First-principles data

bcc Mo(211) roughened by 0.5 monolayer of its own atoms on random lattice sites, mean of 2 samples, 146 Å² surface cell by LAK + Boltzmann transport (remark: the same calculation in r2SCAN missed its lab check) => diffuseness 1 - p of electron scattering (share of drift momentum lost, 0 if specular) 0.775, added resistivity times thickness per surface of a thick film (averaged over current directions) 9.19 μΩ cm nm, added resistivity times thickness per surface of a thick film (current along [1-1-1]) 7.94 μΩ cm nm, added resistivity times thickness per surface of a thick film (current along [01-1]) 10.44 μΩ cm nm
fcc Cu(100) with one adsorbed H atom per cell, 102 Å² surface cell by r²SCAN + Boltzmann transport (remark: this method missed its lab check) => diffuseness 1 - p of electron scattering (share of drift momentum lost, 0 if specular) 0.192, added resistivity times thickness per surface of a thick film 2.19 μΩ cm nm, diffuse-scattering cross-section per defect 19.0 Å², rise in resistivity times thickness over the clean surface's, scaled to one defect per nm² 2.16 μΩ cm nm
O-covered hcp Ru(0001), coverage of one O atom per surface cell, 101 Å² surface supercell by PBEsol + Boltzmann transport (remark: the same calculation in r2SCAN missed its lab check) => diffuseness 1 - p of electron scattering (share of drift momentum lost, 0 if specular) 0.429, added resistivity times thickness per surface of a thick film 3.08 μΩ cm nm, diffuse-scattering cross-section per defect 39.9 Å², rise in resistivity times thickness over the clean surface's, scaled to one defect per nm² 2.87 μΩ cm nm